Simulation summary

tetragonal CrRb₂F₅ in P4/mmm, neutral chromium-site vacancy (V_Cr), cell size N_atoms = 32 | r2SCAN+rVV10 (remark: doubtful: the moment doesn't fit the electron count, so bands are partly filled on this k-mesh) | net spin magnetisation per cell: 1.502 μ_B | largest local magnetic moment (spin contribution): 1.921 μ_B
tetragonal BPSe₄ in I4̄, neutral selenium antisite on the boron site (Se_B), cell size N_atoms = 30 | WC (remark: doubtful) | net spin magnetisation per cell: 0.334 μ_B | largest local magnetic moment (spin contribution): 0.056 μ_B
trigonal Ta₂SrBa₃O₉ in P3̄m1, aluminum atom occupying a tantalum lattice site (Al_Ta), substituted fraction x = 1/4 | MS0 | net spin magnetisation per cell: 2 μ_B | largest local magnetic moment (spin contribution): 0.546 μ_B
haydeeite (MgH₆Cu₃O₆Cl₂), neutral copper-site vacancy (V_Cu), cell size N_atoms = 36 | r2SCAN meta-GGA (remark: doubtful: the moment doesn't fit the electron count, so bands are partly filled on this k-mesh) | net spin magnetisation per cell: 3.358 μ_B | largest local magnetic moment (spin contribution): 0.727 μ_B
trigonal CrI₃ in P3̄1m, neutral iodine-site vacancy (V_I), cell size N_atoms = 24 | MS1 | net spin magnetisation per cell: 19 μ_B | largest local magnetic moment (spin contribution): 3.436 μ_B
PtN2 in Pa-3, Ni substituting for N, 1 in 16 | mBJ | net spin magnetisation per cell: 1 μ_B | largest local magnetic moment (spin contribution): 0.843 μ_B
monoclinic AlB₂N₃ in Pm, neutral nitrogen-site vacancy (V_N) (site 2 of 6), cell size N_atoms = 48 | DFT-LDA | net spin magnetisation per cell: 1 μ_B | largest local magnetic moment (spin contribution): 0.326 μ_B
InGaAl2N4 in P3m1, neutral In vacancy (site 2 of 2), 48-atom cell | r2SCAN+rVV10 | net spin magnetisation per cell: 3 μ_B | largest local magnetic moment (spin contribution): 0.650 μ_B
monoclinic Zr₃Sr₂O₈ in C2/m, scandium atom occupying a zirconium lattice site (Sc_Zr) (site 2 of 2), substituted fraction x = 1/6 | DFT (PBEsol) (remark: doubtful: the moment doesn't fit the electron count, so bands are partly filled on this k-mesh) | net spin magnetisation per cell: 0.874 μ_B | largest local magnetic moment (spin contribution): 0.117 μ_B
tetragonal Bi₂Mg₂RbCs in P4mm, neutral bismuth-site vacancy (V_Bi) (site 2 of 2), cell size N_atoms = 48 | r2SCAN meta-GGA (remark: doubtful: the moment doesn't fit the electron count, so bands are partly filled on this k-mesh) | net spin magnetisation per cell: 0.514 μ_B | largest local magnetic moment (spin contribution): 0.030 μ_B
orthorhombic Cs₄HBr₃ in Cmmm, neutral bromine-site vacancy (V_Br) (site 1 of 2), cell size N_atoms = 32 | SOGGA | net spin magnetisation per cell: 1.002 μ_B | largest local magnetic moment (spin contribution): 0.009 μ_B
orthorhombic Ca₂Sb₂O₇ in Imma, phosphorus atom occupying an oxygen lattice site (P_O) (2-fold site), substituted fraction x = 1/28 | DFT-LDA | net spin magnetisation per cell: 1 μ_B | largest local magnetic moment (spin contribution): 0.767 μ_B
monoclinic Cr₂GaRbO₈ in C2/m, vanadium atom occupying a chromium lattice site, substituted fraction x = 1/6 | DFT (PBEsol) | net spin magnetisation per cell: 1 μ_B | largest local magnetic moment (spin contribution): 0.215 μ_B
NiSe₂, bromine atom occupying a selenium lattice site (Br_Se) in a sheet, 3.12% Br-doped | r2SCAN meta-GGA | net spin magnetisation per cell: 1 μ_B | largest local magnetic moment (spin contribution): 0.391 μ_B
tetragonal AlZn₂LiO₄ in I4̄2m, lead atom occupying an aluminum lattice site (Pb_Al), substituted fraction x = 1/5 | DFT (PBEsol) | net spin magnetisation per cell: 0.926 μ_B | largest local magnetic moment (spin contribution): 0.144 μ_B
triclinic WCuO₄, tellurium atom occupying a copper lattice site (Te_Cu), substituted fraction x = 1/4 | r2SCAN+rVV10 (remark: not the ground state) | net spin magnetisation per cell: 1 μ_B | largest local magnetic moment (spin contribution): 0.387 μ_B